Simulation summary

formula & space group & system & functional & remark & surface energy [J/m²] \\
\hline
Ti3Ru2Pt & P4/mmm & (101) surface, 8.8 Å film & r²SCAN & - & 2.50 \\
InSn(11-20) & P-6m2, #187 & 9.7 Å thin film & r²SCAN & doubtful: it includes the strain energy of another functional's geometry & 0.38 \\
Ca₂NH(11-20) & R-3m, #166 & 7.1 Å thin film & PET-OMat-S (machine-learned potential) & - & 1.05 \\
Cu2HfS3 & P21/m & (010) surface, 9.1 Å film & r²SCAN & - & 0.64 \\
RbLi₂F₃(100) & I4/mmm, #139 & 9.6 Å thin film & GGA-PBEsol & - & 0.41 \\
PtSn₄(100) & P4/nbm, #125 & 9.7 Å thin film & GGA-PBEsol & - & 0.81 \\
Ag₂CdGeSe₃Te(010) & Cm, #8 & 8.4 Å thin film & PET-OMAD-S (machine-learned potential) & - & 0.34 \\
Fe₂CoNi₃(010) & Cmmm, #65 & 10.4 Å thin film & HSE & doubtful: it includes the strain energy of another functional's geometry & 2.36 \\
InAl₃BAs₅(11-20) & R3m, #160 & 7.9 Å thin film & r2SCAN+D3(BJ)-ATM & - & 0.68 \\
IrB(100) & P4/nmm, #129 & 17.1 Å thin film & MACE-MPA-0 (machine-learned potential) & - & 2.17 \\
Mg₂Sc₃Cu(110) & P4/mmm, #123 & 6.9 Å thin film & GGA-PBEsol & - & 1.22 \\
Ca₃PdZn₈(100) & C2/m, #12 & 4.4 Å thin film & MACE-MPA-0 (machine-learned potential) & - & 0.74 \\
Ta₂MoCo(110) & P4/mmm, #123 & 8.9 Å thin film & GGA-PBEsol & - & 2.66 \\
ScHfTaO₆(100) & P4₂nm, #102 & 9.6 Å thin film & DFT-LDA & doubtful: it includes the strain energy of another functional's geometry & 1.52 \\
KAuTe₂(100) & P4/mbm, #127 & 16.1 Å thin film & PET-OMAD-S (machine-learned potential) & - & 0.13 \\
CrAlF6 & R-3 & (11-20) surface, 7.4 Å film & GGA-PBEsol & - & 0.94 \\
LiSrBi(100) & P4/nmm, #129 & 9.6 Å thin film & PBEsol+D3(BJ) & doubtful: it includes the strain energy of another functional's geometry & 1.03 \\
In₃Cu₂Co₂Sb₃(11-20) & P3m1, #156 & 8.3 Å thin film & HSE & doubtful: it includes the strain energy of another functional's geometry & 0.86 \\
Ag₂Al₃(10-11) & R-3m, #166 & 5.1 Å thin film & PET-MAD-S 1.6 (machine-learned potential) & - & 1.00 \\
Nb₂Ru₃In(110) & P4/mmm, #123 & 9.0 Å thin film & BEEF-vdW & doubtful: it includes the strain energy of another functional's geometry & 1.74 \\
Ta2VRu5 & Pbam & (100) surface, 13.3 Å film & optB88-vdW & doubtful: it includes the strain energy of another functional's geometry & 3.08 \\
BaPtAuBiSb(010) & P2₁/m, #11 & 9.6 Å thin film & HSE12s+SOC & doubtful: it includes the strain energy of another functional's geometry & 0.58 \\
FePd₃(11-20) & R-3m, #166 & 4.1 Å thin film & HSE & doubtful: it includes the strain energy of another functional's geometry & 1.51 \\
Sc₅Sb₄Se(010) & Immm, #71 & 8.6 Å thin film & HSE & doubtful: it includes the strain energy of another functional's geometry & 0.56 \\
LaRhNiAl₂(100) & P4/nmm, #129 & 4.3 Å thin film & r²SCAN & - & 1.24 \\
Sc₃Ir₂In₃(10-10) & P-62m, #189 & 19.2 Å thin film & r2SCAN+D3(BJ)-ATM+SOC & doubtful: it includes the strain energy of another functional's geometry & 1.83 \\
Ti₅NiGa₄(110) & P4/mmm, #123 & 5.9 Å thin film & r²SCAN & - & 1.70 \\
ScZrTi2P2 & I4mm & (100) surface, 5.5 Å film & GGA-PBEsol & - & 2.11 \\
TiFeSi(010) & Pnma, #62 & 5.8 Å thin film & MACE-MPA-0 (machine-learned potential) & - & 2.52 \\
Ti₂Pd₂AlSb(110) & I-42d, #122 & 8.5 Å thin film & r²SCAN & - & 1.75 \\
Ta5Pd & P4/mmm & (101) surface, 12.4 Å film & GGA-PBEsol & - & 2.74 \\
Nb₃W₂Mo₂(10-11) & R-3m, #166 & 11.5 Å thin film & optPBE-vdW & doubtful: it includes the strain energy of another functional's geometry & 3.26 \\